Simulation summary

formula	symmetry	method	remark	highest-frequency Γ mode without LO–TO splitting [cm^-1]
HfSeTe	No. 156	rVV10	without LO-TO splitting	192